Q: What does PBE give for a Fe4ZrBaP4(010) slab [C2/m] (3.8 Å thin film) (remark: doubtful)?
A: The average nearest-neighbour interatomic distance is 2.318 Å, the z_max − z_min of the slab's atomic positions is 3.117 Å and the minimum interatomic distance is 2.161 Å.

Q: What does PBEsol give for a neutral Sb vacancy (V_Sb) (site 2 of 2) in Mg3Sb2P4 [P-43m] (36 atoms/cell)?
A: The near-Fermi-level density of states (DOS, window half-width ≈ 0.4 eV) is 0.193 states/eV per atom.

Q: What does PBE give for a FeNi(100) slab [C2/m] (12.3 Å thin film)?
A: The E_vac − EF is 4.87 eV.

Task: estimate the PBE result for a Ga2Dy(11-20) slab [P6/mmm] (4.3 Å thin film).
Answer: spin polarisation of the electronic states near the Fermi level -67.77 % and highest spin moment of any atom 4.480 μB

Q: What does SevenNet-l3i5 (machine-learned potential) give for ordered Ba0.5Sr1.5AlNbO6 [I4mm] (remark: doubtful: the cell and its end members may not have kept one structure)?
A: The excess enthalpy over a mechanical mixture of P4/mmm Sr2AlNbO6 and P4/mmm Ba2AlNbO6 is 2.116 meV/atom.

Task: estimate the BLYP result for an ordered Ta0.5Nb0.5As0.5P0.5(010) slab [Pc] (4.8 Å thin film).
Answer: E_vac − EF 4.22 eV

Task: estimate the PBEsol result for a WNbVTaO8(010) slab [Imm2] (10.2 Å thin film).
Answer: surface energy per unit area 1.07 J/m^2

Q: What does PBEsol give for Cd substituting for Li in LiAg3I4 [P-43m] (1 in 4)?
A: The cell length a is 6.463 Å, the mean distance between the dopant and its 4 nearest neighbours is 3.007 Å and the relative variation of the volume per atom is 2.049 %.

Task: estimate the HSE06@PBE result for Ge2SiN4 [P21/m].
Answer: calculated min. direct gap 4.208 eV

Q: What does PET-OMat-S (machine-learned potential) give for a neutral Nb vacancy (V_Nb) (site 2 of 2) in WNb3Si8 [Immm] (36-site supercell, all Δμ = 0 relative to the elemental phases)?
A: The formation energy E_f is 4.73 eV.

Q: What does PBE+D3(BJ) give for hafnium(IV) telluride [P-3m1]?
A: The average volume per atom is 28.5 Å^3/atom.

Q: What does PET-MAD-S 1.6+D3(BJ) (machine-learned potential) give for ordered In0.8Al0.2P0.6Sb0.4 [R3m]?
A: The incompressibility is 58 GPa.

Task: estimate the PBE+U result for MoCrBiAgO8 [I-4].
Answer: calculated band gap 1.56 eV

Q: What does PBE give for a fcc palladium(110) slab (7.0 Å thin film)?
A: The near-Fermi-level density of states (DOS, window half-width ≈ 0.2 eV) is 2.317 states/eV per atom.

Task: estimate the PBEsol result for Mg substituting for Ga (Mg_Ga) in gallium mononitride [Cmc21] (doped at 1 in 16, biaxially strained by -1.2% in the (11-20) plane).
Answer: cell length a 3.227 Å, b-axis length 5.444 Å, unit-cell edge length c 5.121 Å, mean distance between the dopant and its 4 nearest neighbours 2.030 Å and relative variation of the volume per atom 0.583 %

Task: estimate the PBE+D4 result for neutral interstitial Sb (Sb_i) in ordered In0.4Al0.6As0.8Sb0.2 [Cm] (30-site supercell, all Δμ = 0 relative to the elemental phases) (remark: doubtful: it includes the strain energy of another functional's geometry).
Answer: formation energy E_f 3.07 eV